First-principles data

We ran CCSD(T)//ωB97X-D3(BJ) on the gas-phase ion-pair process e⁻ + V(SH)$_{4}$ → V(SH)$_{3}$⁺ + SH⁻ + e⁻ (remark: not checked against measurements; some of this molecule's thresholds have a large triples correction; spin-contaminated) and found that its thermochemical threshold energy at 0 K is 8.62 eV.
When ion-pair production in the gas phase (e + CrO$_{2}$ → CrO⁺ + O⁻ + e) is calculated with B2GP-PLYP-D3(BJ)//ωB97X-D3(BJ) (remark: not checked against measurements; spin-contaminated), the thermochemical threshold energy at 0 K is 12.90 eV.
We ran ωB97M-V//ωB97X-D3(BJ) on the appearance of I⁺ from gaseous RuO$_{2}$I$_{2}$ under electron impact (co-products: RuO$_{2}$I + 2 e⁻) (remark: not checked against measurements; includes a large, rough spin-orbit shift) and found that its thermochemical threshold energy at 0 K is 11.74 eV.
When the PFCl⁺ + Cl + 2e⁻ channel in electron ionization of gaseous PFCl$_{2}$ is calculated with PBE0-D3(BJ)//ωB97X-D3(BJ) (remark: not checked against measurements), the thermochemical threshold energy at 0 K is 12.27 eV.
We ran B2GP-PLYP-D3(BJ)//ωB97X-D3(BJ) on the gas-phase dissociative electron attachment e⁻ + AlMeCl → AlCl + CH3⁻ (remark: not checked against measurements) and found that its thermochemical threshold energy at 0 K is 1.48 eV.
When the gas-phase dissociative electron attachment e⁻ + Ir(MeCp)(C2H4) → Ir(MeCp)⁻ + C2H4 is calculated with B2GP-PLYP-D3(BJ)//ωB97X-D3(BJ) (remark: not checked against measurements), the thermochemical threshold energy at 0 K is 2.14 eV.
We ran PBE0-D3(BJ)//ωB97X-D3(BJ) on the gas-phase ion-pair formation e⁻ + MoO2Cl(OMe) → MoO2Cl⁻ + OCH3⁺ (rearranged) + e⁻ (remark: not checked against measurements; a ground state's spin is unsure) and found that its thermochemical threshold energy at 0 K is 8.94 eV.
When YH(OH)⁻ formation by electron attachment to gas-phase YH$_{2}$(OH) with loss of a neutral hydrogen atom is calculated with PBE0-D3(BJ)//ωB97X-D3(BJ) (remark: not checked against measurements), the thermochemical threshold energy at 0 K is 2.13 eV.
When the gas-phase dissociative electron attachment e⁻ + GaMe(PH3) → Ga(PH3) + CH3⁻ is calculated with r²SCAN-D4//ωB97X-D3(BJ) (remark: not checked against measurements), the thermochemical threshold energy at 0 K is 2.39 eV.
When the gas-phase ion-pair process e⁻ + Mo(O$_{2}$CH)$_{3}$ → Mo(O$_{2}$CH)$_{2}$⁺ + O$_{2}$CH⁻ + e⁻ is calculated with r²SCAN-D4//ωB97X-D3(BJ) (remark: not checked against measurements), the thermochemical threshold energy at 0 K is 8.61 eV.
We ran ωB97M-V//ωB97X-D3(BJ) on the gas-phase dissociative ionization e⁻ + CrCp → Cr⁺ + Cp + 2 e⁻ (remark: not checked against measurements) and found that its thermochemical threshold energy at 0 K is 9.27 eV.
We ran ωB97M-V//ωB97X-D3(BJ) on the gas-phase dissociative electron attachment e⁻ + AlMe2(NH2) → AlMe(NH2)⁻ + CH3 (remark: not checked against measurements) and found that its thermochemical threshold energy at 0 K is 2.70 eV.
We ran ωB97M-V//ωB97X-D3(BJ) on the gas-phase dissociative electron attachment e⁻ + BCl2(NEt2) → BCl2 + NEt2⁻ (remark: not checked against measurements) and found that its thermochemical threshold energy at 0 K is 4.76 eV.
We ran PBE0-D3(BJ)//ωB97X-D3(BJ) on the gas-phase dissociative electron attachment e⁻ + NiF(dmamp) → Ni(dmamp) + F⁻ (dmamp: 1-dimethylamino-2-methyl-2-propoxo) (remark: not checked against measurements) and found that its thermochemical threshold energy at 0 K is 2.06 eV.
When the gas-phase dissociative ionization e⁻ + SiH2(iBu) → SiH2 + iBu⁺ (rearranged) + 2 e⁻ is calculated with PBE0-D3(BJ)//ωB97X-D3(BJ) (remark: not checked against measurements), the thermochemical threshold energy at 0 K is 9.22 eV.
When the appearance of Br⁺ from gaseous CH$_{2}$BrI under electron impact (co-products: CH$_{2}$I + 2 e⁻) is calculated with r²SCAN-D4//ωB97X-D3(BJ), the thermochemical threshold energy at 0 K is 14.42 eV.
When the ReO$_{2}$⁺ + F + 2e⁻ channel in electron ionization of gaseous ReO$_{2}$F is calculated with CCSD(T)//ωB97X-D3(BJ) (remark: not checked against measurements; some of this molecule's thresholds have a large triples correction; a ground state's spin is unsure), the thermochemical threshold energy at 0 K is 15.22 eV.
We ran r²SCAN-D4//ωB97X-D3(BJ) on the gas-phase dissociative electron attachment e⁻ + TiI2 → TiI⁻ + I (remark: not checked against measurements) and found that its thermochemical threshold energy at 0 K is 2.56 eV.
When the IrF⁺ + H + 2e⁻ channel in electron ionization of gaseous IrHF is calculated with ωB97M-V//ωB97X-D3(BJ) (remark: not checked against measurements; a ground state's spin is unsure), the thermochemical threshold energy at 0 K is 12.19 eV.
When the appearance of Br⁺ from gaseous PtBr(CO) under electron impact (co-products: Pt(CO) + 2 e⁻) is calculated with PBE0-D3(BJ)//ωB97X-D3(BJ) (remark: not checked against measurements), the thermochemical threshold energy at 0 K is 14.48 eV.
We ran B2GP-PLYP-D3(BJ)//ωB97X-D3(BJ) on the gas-phase dissociative electron attachment e⁻ + SiCl2I → SiClI⁻ + Cl (remark: not checked against measurements) and found that its thermochemical threshold energy at 0 K is 1.42 eV.
When the gas-phase dissociative electron attachment e⁻ + Ti(SiCl3)Cl3 → TiCl3 + SiCl3⁻ is calculated with B2GP-PLYP-D3(BJ)//ωB97X-D3(BJ) (remark: not checked against measurements), the thermochemical threshold energy at 0 K is -0.85 eV.
We ran r²SCAN-D4//ωB97X-D3(BJ) on the gas-phase ion-pair formation e⁻ + SiMe3(OAc) → SiMe3⁺ + OAc⁻ + e⁻ (remark: not checked against measurements) and found that its thermochemical threshold energy at 0 K is 8.22 eV.
We ran B2GP-PLYP-D3(BJ)//ωB97X-D3(BJ) on the gas-phase dissociative ionization e⁻ + CoCp(N2) → CoCp + N2⁺ + 2 e⁻ (remark: not checked against measurements) and found that its thermochemical threshold energy at 0 K is 16.76 eV.